## tetragonal ordered In0.5Al0.5P [P-4m2], point defect Mn_Al
DD-RSH-CAM results
remark: this method missed its lab check on levels
spectral width of the emission at room temperature (e⁻ capture, initial q = 0): 0.21 eV

## cubic ordered Mg0.75Cd0.25Te [P-43m], point defect Hf_Cd, an ordered alloy
HSE06 results
FWHM at room temperature of the luminescence from hole capture by a centre of charge +1: 0.31 eV